Calculated properties

We ran r2SCAN on SrLa2In9 [P4/mmm] and found that its interband contribution to ε2 at 0.5 eV is 47, its interband contribution to ε2 at 0.75 eV is 49, its interband contribution to ε2 at 1 eV is 53, its interband contribution to ε2 at 1.25 eV is 44, its interband contribution to ε2 at 1.5 eV is 38 and its interband contribution to ε2 at 2 eV is 18.

When Au4In3Ge [Pmm2] is calculated with r2SCAN, the interband contribution to ε2 at 3 eV is 8.2 and the interband contribution to ε2 at 5 eV is 3.9.